Simulation summary

Crystal; Symmetry; System; Method; Remark; Result
H_fcc/Ru(0001) at θ_H = 1; -; "surface Ru atom (bonded to 3 H and 9 Ru, and to Si of the adsorbate; 0.1 Å above the adsorbate-free surface's top heavy atom) beside intact adsorbed SiH2(NEt2)2, areal coverage of 0.63 per square nanometer"; RPBE ΔSCF on r²SCAN+rVV10 geometries; "its lab check passed, but had no case like this; at best metastable, as a reacted form is lower"; "Ru 3d5/2 binding energy (referenced to the Fermi level, calibrated to one measured line) 279.78 eV; ΔE_B(Ru 3d5/2) relative to the substrate line -0.22 eV"
the gas-phase ligand exchange Sc(N(CH3)2)3 + Al(CH3)3 → Sc(N(CH3)2)2(CH3) + Al(N(CH3)2)(CH3)2; -; -; ωB97M-V//ωB97X-D3(BJ); not checked against measurements; "ΔH of reaction at 298 K 13.2 kJ/mol; ΔG of reaction at 100 °C and 1 bar 10.5 kJ/mol; ΔG of reaction at 200 °C and 1 bar 9.3 kJ/mol; ΔG of reaction at 300 °C and 1 bar 7.9 kJ/mol; ΔG of reaction at 400 °C and 1 bar 6.4 kJ/mol"
one additional O atom incorporated in an amorphous Ta₅₀N₃₂O₁₈ matrix; -; single-cell value, site of lowest energy, neighbors Ta (2.10 Å), Ta (2.12 Å), Ta (2.16 Å), Ta (2.18 Å); r²SCAN; "a most stable site has a host atom moved to another place, and a lower one may have been missed; a learned potential made the glass"; "vibrational frequency ν_min of O (lowest of 3 modes, fixed host) 441 cm^-1; O vibrational frequency (host atoms fixed, middle of three modes) 500 cm^-1; O vibrational frequency (frozen host, highest of three modes) 528 cm^-1"
a-InGaZnO (In:Ga:Zn = 5:1:6); -; "In atom (bonded to 5 O; 2.96 Å from the defect) at an O vacancy holding two H (charge 0; as two H on metals; the missing O was bonded to 1 In and 2 Zn; nearest metals Zn at 1.9 Å, In at 2.1 Å, Zn at 2.1 Å, Zn at 2.8 Å and Zn at 3.0 Å)"; HSE06 on r²SCAN geometries; "such values missed their lab check, which had only other elements; a learned potential made the glass; includes a lasting rearrangement of the glass"; ¹¹⁵In NMR quadrupolar coupling parameter C_Q -183 MHz
alpha-quartz GeO₂; -; missing Ge atom complexed with interstitial H, charge 0, spin 1/2, about C1 symmetry, nucleus: H with 1 O at 0.97 Å, part of the defect, 2.2 Å from the atom with the most spin; PBEsol on HSE06 geometries; -; "¹H isotropic hyperfine coupling constant 0.03 MHz; ¹H anisotropic hyperfine constant b (A∥ = a + 2b) 4.80 MHz; ∫(ρ↑ − ρ↓) dV over the atom's Voronoi cell -0.001 electrons"
one Pt adatom on the Ir(111) surface biaxially compressed by 1.5%; -; -; r²SCAN+rVV10; -; "d_TS(ad–Ir), shortest, lowest-barrier hop 2.49 Å; elevation above the unadsorbed surface's outermost atom at the activated state of the easiest hop 2.08 Å; q_Bader(TS), lowest-barrier hop -0.14 e; magnitude of the adatom's Hirshfeld spin moment at the transition state of the lowest-barrier hop 0.00 μB"
hydroxylated α-Al2O3(1-102), with 4.1 terminal OH and 4.1 bridging OH per nm², after adsorbing 4.9 HCl per nm²; -; removal of one surface atom as H2O(g), periodic surface cell, 1.22 nm² in area; RPBE//r²SCAN+rVV10; "not checked against measurements; an upper bound; the starting surface has a lower form"; ΔE_removal at the most favorable site found, with any ligands drawn from the surface 0.61 eV
4H-SiC; P63mc; C on Si's site next to interstitial C, 4H polytype, charge -1, spin 1/2, on the quasi-cubic site of Si, about Cs symmetry; DD-PBE0 on HSE06 geometries; -; "total spin-up minus spin-down population of the C atoms 0.77 electrons; total spin-up minus spin-down population of the Si atoms 0.23 electrons"
wurtzite AlN; P6₃mc; Ge dopant on an Al site complexed with a missing Al atom, charge -1, spin 1/2, about Cs symmetry, nucleus: N with 4 Al at 1.88 to 1.93 Å, 2.86 Å from the atom with the most spin, mean of 2 alike; HSE06; -; "nitrogen-14 hyperfine interaction tensor eigenvalue closest to zero 2.12 MHz; ¹⁴N A-tensor eigenvalue of intermediate magnitude 2.16 MHz; largest-magnitude principal value of the ¹⁴N hyperfine tensor 8.55 MHz; part of the ¹⁴N hyperfine constant a_iso due to core-electron spin polarization -1.94 MHz"
amorphous Ga-Zn-O with Ga:Zn = 1:5; -; "O atom (bonded to 1 Ga and 2 Zn; 2.95 Å from the defect) at an O vacancy holding two H (charge +2; as one H on metal and a hydroxyl; the missing O was bonded to 4 Zn; nearest metals Zn at 1.9 Å, Zn at 2.0 Å, Zn at 2.4 Å, Zn at 2.7 Å and Zn at 3.5 Å)"; HSE06 on r²SCAN geometries; "such values missed their lab check; a learned potential made the glass"; ¹⁷O NMR quadrupolar coupling parameter C_Q 5.78 MHz
thermal ALD of Pt on Pt(111) from Pt(acac)2, then O2, then CH3OH; -; doses: 10 Pa for 2 s then 100 Pa for 10 s then 100 Pa for 10 s, with 5 s purges, acac: acetylacetonate; a mean-field microkinetic model on r²SCAN+rVV10//rev-vdW-DF2 (worse than guessing on published processes); "this model missed its lab check; depends on steps whose barriers are unknown; the model has no sink for the precursor's carbon, so any that stays limits growth; no sign that the precursor is stable"; ALD window upper limit (scan range 50–400 °C) 400 °C
elementary step SiICH₃* + * → CH₃* + SiI* on Si-terminated Mo₅Si₃(110); -; -; r²SCAN+rVV10//rev-vdW-DF2; the same calculation in rev-vdW-DF2 missed its lab check; forward barrier E_a,fwd, referenced to the adsorbed reactant 1.64 eV
2H-MoTe₂:Br (P63/mmc, [Br] = 4.1×10²⁰ cm⁻³, 1.56% of Te sites); -; bulk, neutral dopants in a periodic supercell, pristine r2SCAN+rVV10 lattice constants, 3m site symmetry, SOC neglected; r²SCAN on r²SCAN+rVV10 geometries; "not checked against measurements; another form is close in energy, and other methods may prefer it"; "electron Fermi energy (E_F − E_c) from the unperturbed host band structure at the same carrier concentration 0.106 eV; N(E_F) of the undoped host with rigid bands filled to the same electron concentration 6.2e+21 per eV per cm³"
bare Mo(110) slab; -; "C atom (bonded to 2 H and 2 C; C-C 1.52 to 1.53 Å) of intact adsorbed BuPO3H2, areal coverage of 0.65 per square nanometer"; r²SCAN ΔSCF on r²SCAN+rVV10 geometries; not checked against measurements; "core-level C 1s binding-energy shift (relative to C bonded to 2 H and 2 C in gaseous BuPO3H2, 1.52 and 1.52 Å from its heavy neighbours, after adding the adsorbate-free surface's work function) -1.13 eV; initial-state part of the C 1s shift (relative to C bonded to 2 H and 2 C in gaseous BuPO3H2, 1.52 and 1.52 Å from its heavy neighbours, after adding the adsorbate-free surface's work function) 0.97 eV; final-state (screening) part of the C 1s shift (relative to C bonded to 2 H and 2 C in gaseous BuPO3H2, 1.52 and 1.52 Å from its heavy neighbours, after adding the adsorbate-free surface's work function) -2.10 eV"
amorphous In-Zn-O with In:Zn = 2:1; -; "O atom (bonded to 2 In and 2 Zn; 3.50 Å from the defect) at an O vacancy (charge +2; the missing O was bonded to 2 In and 1 Zn; nearest metals In at 2.4 Å, Zn at 2.6 Å, In at 2.8 Å, In at 3.0 Å and In at 3.1 Å)"; HSE06 on r²SCAN geometries; "such values missed their lab check; a learned potential made the glass"; ¹⁷O NMR quadrupolar coupling parameter C_Q 2.32 MHz
C; Fd3̄m; substitutional O dopant complexed with a substitutional O dopant, C2h center carrying a charge of -2; HSE06 at r²SCAN's lattice; -; "average O–C distance over 2 neighbors for the second of the defect's two O atoms 1.357 Å; average distance between one of the two defect O atoms and 2 neighboring C atoms 1.357 Å"
ZrSiO₄; I4₁/amd; Al dopant on a Si site complexed with a missing O atom, charge 0, spin 1/2, about Cs symmetry, nucleus: Si with 4 O at 1.63 to 1.65 Å, 5.51 Å from the atom with the most spin; HSE06; -; "∫(ρ↑ − ρ↓) dV over the atom's Voronoi cell 0.004 electrons; integrated s spin density inside the atomic PAW sphere 0.002 electrons; p-orbital spin population in the atom's PAW sphere 0.001 electrons; integrated d spin density inside the atomic PAW sphere 0.001 electrons"
a Ga dangling bond (backed by three N) with added Cl near the interface of Si3N4 on the polar faces of Al0.25Ga0.75N; -; 0.6 Å into the Al0.25Ga0.75N from interface 1, the metal face, (0001), of Al0.25Ga0.75N against Si3N4; HISS; "one site in one model; shallow levels aren't counted; a lower structure may be missing; the passivant also bonds to other atoms; the carrier is trapped on other atoms nearby"; "preferred charge state in the p-type limit (Fermi level at the Al₀.₂₅Ga₀.₇₅N VBM) 1 e; stable charge state at the CBM of Al₀.₂₅Ga₀.₇₅N 0.00 e"
aqueous [NbO(C₂HO₄)(C₂O₄)(H₂O)₂] complex; -; "distorted pentagonal bipyramidal, singlet, ligand bound by 4 carboxyl O, protonated at carboxyl O; ligand, in any protonation state: oxalate"; B3LYP-D4/C-PCM with no outer waters; -; "O–H bond length for the most positively charged H 0.981 Å; zero-point energy 313.2 kJ/mol; coordination number of niobium 7"
interstitial B near the interface of amorphous SiO2 on amorphous InGaZnO4; -; 0.6 Å into the amorphous SiO2 from interface 2, bonded to 3 O at charge +3, bonded to 3 O at charge +1; HSE06; "one site in one model; includes a wider rearrangement of the stack; the defect moves or rebonds away from this site; not converged with the cell's size; an unsure charge correction; this method missed its lab check"; spacing of the (q/q−1) and (q+1/q) charge transition levels, U_eff = ε(q/q−1) − ε(q+1/q), at q = +2 -3.24 eV
antipolar o-HfO₂ (Pbca) with 6.25% Y cation substitution compensated by 1.56% vacancies on the O sublattice; -; on a (111) polar-phase template at +1% epitaxial strain, in its own energetically favored orientation, one Hf₃₀Y₂O₆₃ quasirandom configuration; r²SCAN+rVV10; not checked against measurements; "minimum pseudocubic lattice parameter 5.062 Å; length of the middle pseudocubic axis 5.089 Å; largest pseudocubic lattice parameter 5.247 Å"
the reaction Al(CH3)3* → Al(CH3)2* + CH3* on Al-terminated Al3Ta(110) precovered with 5.7 I per nm²; -; 1.4 nm² cell; optB88-vdW//rev-vdW-DF2; "the same calculation in rev-vdW-DF2 missed its lab check on clean surfaces' barriers; an adsorbed state may be short-lived; the layer rearranges into a higher form than its reference, and a lower one may exist; only an estimate, as no saddle converged"; transition-state energy relative to the separately adsorbed products 0.61 eV
thermal ALD of ScSi on Sc/Si-terminated ScSi(010) (axes c < a < b) from Sc(acac)3, then SiHCl3, then H2; -; doses: 10 Pa for 2 s then 100 Pa for 10 s then 100 Pa for 10 s, with 5 s purges, acac: acetylacetonate; a mean-field microkinetic model on r²SCAN+rVV10//rev-vdW-DF2 (worse than guessing on published processes); "this model missed its lab check; the model has no silicide that is richer in Si; the precursor already loosens a ligand as it lands; the model has no sink for the precursor's carbon, so any that stays limits growth; some by-products' volatility is assumed; saturation is unsure, as dense layers rebuild the surface; no growth of ScSi, with solid C favoured; that may be false, as this functional puts deposition too far uphill"; "net Sc deposition per ALD cycle at 200 °C 0.00 atoms/nm²; net Sc deposition per ALD cycle at 300 °C 0.00 atoms/nm²"
fifth intermediate in the aqueous cleavage of the Si-N bond of Si(NH2)2(OH)-N(SiH3)2 (a cluster model of silicon nitride) by HF with HCl; -; "3 further explicit waters, etchant at 1 mol/L, its parts already together, associative path; at this point: adduct"; ωB97M-V/SMD//B3LYP-D4; -; "Wiberg bond index (WBI) for the Si-N bond to the departing group 0.43; net atomic charge of the silicon centre from intrinsic atomic orbitals 1.80 e; IAO charge on the leaving N -1.09 e; bond order (Wiberg) of the new Si–F linkage 0.49"
amorphous In-Zn-O with In:Zn = 1:2; -; "O atom (bonded to 2 In and 2 Zn; 3.60 Å from the defect) at interstitial H (charge +1; as a hydroxyl; nearest metals Zn at 2.5 Å, Zn at 2.6 Å, Zn at 2.6 Å, Zn at 2.7 Å and Zn at 2.9 Å)"; HSE06 on r²SCAN geometries; "such values missed their lab check; a learned potential made the glass"; ¹⁷O NMR quadrupolar coupling parameter C_Q 2.42 MHz
bare Cu(111) slab; -; "C atom (bonded to 3 H and C; one of 6 alike) of intact adsorbed 2,2,6,6-tetramethyl-3,5-heptanedione (enol), areal coverage of 0.67 per square nanometer"; r²SCAN+rVV10; -; "smallest bonded C–H distance 1.09 Å; d_max(C–H) 1.10 Å; bond distance R(C–C) 1.54 Å; height above the topmost non-hydrogen atom of the adsorbate-free surface 3.5 Å"
C_i near the nitrided SiO₂/4H-SiC(112̄0) interface; -; 5.3 Å into the amorphous SiO2 from interface 2, bonded to 1 O + 1 Si at charge +2, bonded to 1 O + 2 Si at charge -1, Fermi level at the VBM of 4H-SiC, against graphite; HSE06; "one site in one model; includes a wider rearrangement of the stack; not checked against measurements"; "ΔE_f, charge state +2 3.96 eV; ΔE_f, charge state +1 4.41 eV; ΔE_f, charge state 0 4.29 eV; ΔE_f, charge state -1 7.72 eV"
amorphous In-Ga-O with In:Ga = 1:1; -; "O atom (bonded to 2 In and 1 Ga; 1.79 Å from the defect) at interstitial H (charge +1; as a hydroxyl; nearest metals Ga at 2.4 Å, Ga at 2.4 Å, In at 2.8 Å, In at 2.9 Å and Ga at 3.0 Å)"; LAK on r²SCAN geometries; "such values missed their lab check; a learned potential made the glass; includes a lasting rearrangement of the glass"; ¹⁷O NMR quadrupolar coupling parameter C_Q 4.15 MHz
Nb2N; P-31m; Ta on Nb's site; r²SCAN; -; "q_Bader(Ta) 0.87 e; Ta site moment, m(Ta) 0 μB; trace of the relaxation volume tensor -0.3 Å^3; minimum Ta-N distance 2.15 Å"
Si₂H₆* → 2 SiH₃* on F-precovered, Si-terminated TaSi₂(101̄2) (15.7 F nm⁻²); -; slab area 1.53 × 10⁻¹⁴ cm² per cell; optB88-vdW//rev-vdW-DF2; "the same calculation in rev-vdW-DF2 missed its lab check on clean surfaces' barriers; the layer has a lower arrangement that the search missed; the barrier may be too high, as the path starts above the reactants' lowest state; the surface itself rearranges; counts from the reactant's rearranged layer; the top may be too high, as its layer is in a higher form than the reactant's; the search may have missed a lower arrangement of the layer; may include a further rebuilding of the surface; a lower path, on which other bonds change too, may exist"; energy of the activated complex relative to the reactant in the gas phase 1.21 eV
amorphous Al₂O₃ on an amorphous InGaZn₄O₇ substrate; -; "O atom (bonded to 3 Al at 1.74 to 1.91 Å and 1 Zn at 2.05 Å; 2.4 Å from the defect's centre; 2.1 Å into the amorphous Al2O3 from the interface) at an O vacancy (charge 0; 0.1 Å into the amorphous Al2O3 from the interface) in a stack"; HSE06 ΔSCF; "atoms' shifts narrowly missed their lab check; one small model of the interface; includes a wider rearrangement of the stack"; ΔE_B(O 1s) referenced to the average line position inside the a-Al₂O₃ layer without the defect -0.05 eV
amorphous In-Zn-O with In:Zn = 1:5; -; "In atom (neighbours O at 2.13, 2.15, 2.17 and 2.32 Å; H at 2.22 Å; nearest metal Zn at 2.79 Å; 2.15 Å from the defect) with the most spin in its sphere at an O vacancy holding one H (charge 0; as H on metal; the missing O was bonded to 2 In and 1 Zn; nearest metals Zn at 2.0 Å, In at 2.1 Å, In at 2.6 Å, Zn at 2.8 Å and Zn at 3.0 Å)"; r²SCAN; "not checked against measurements; a learned potential made the glass; it may ionize in a larger cell; this method's Ga and In couplings were 30 to 70% too small in two measured radicals; the isotropic part lacks core polarization; this form is never the stable one in HSE06"; "¹¹⁵In isotropic hyperfine coupling constant 2433 MHz; ¹¹⁵In HFCC (smallest-magnitude principal component) 2363 MHz; ¹¹⁵In HFCC (intermediate-magnitude principal component) 2368 MHz; largest-magnitude principal value of the ¹¹⁵In hyperfine tensor 2569 MHz"